## NbWSi$_4$(100) (C2/m), 4.0 Å film
DFT (r2SCAN) results
work function: 4.43 eV

## 4H-Ag (P6$_3$/mmc), neutral point defect Ag$_{i}$, 36-atom cell
SCC-DFTB (tight binding) results
density of states within about 0.4 eV of the Fermi level: 0.305 states/eV per atom

## WSeTe (P6$_3$mc), vanadium on the W site, under -1.5% of biaxial strain in the (0001) plane, 1 in 8
PBE+D3(BJ) results
substitution energy: -0.34 eV

## TiPdSi$_2$(010) (Pmc2$_1$), 9.5 Å film
DFT (PBEsol) results
surface energy: 1.55 J/m2

## YBaCuFeO5 (P4mm), N substituting for O (5-fold site), 10% N
DFT (PBEsol) results
remark: doubtful
density of states within about 0.4 eV of the Fermi level: 0.294 states/eV per atom
spin polarisation near the Fermi level: -4.46 %

## PbCdSSe (P3m1)
rVV10 results
remark: doubtful: it includes the strain energy of another functional's geometry
formation energy: -0.54 eV/atom

## NbSi$_2$C$_3$ (P3m1), point defect B$_{C}$ (site 2 of 6), 16.7% B
DFT-LDA results
density of states within about 0.4 eV of the Fermi level: 0.268 states/eV per atom

## SrPtAs(11$\bar{2}$0) (P6$_3$/mmc), 8.6 Å film
DFT (PBE) results
work function: 3.64 eV